First-principles data

At the r2SCAN level, Al₂Y₃Zn (#123) shows a mean atomic volume of 23.2 Å^3/atom.
At the PET-OMAD-S (machine-learned potential) level, NPdTi₂ (#160) shows a formation energy from the elements of -1.31 eV atom⁻¹.